Computed values

According to r2SCAN+rVV10, the ligand transfer F* + HI → I* + HF, which hands I to a top Al atom (originally bonded to 6 F) on (01-12) surface of α-AlF3 at its hexacoordinate site (1.92 nm² supercell) has a new I–Al bond length in the product of 2.55 Å.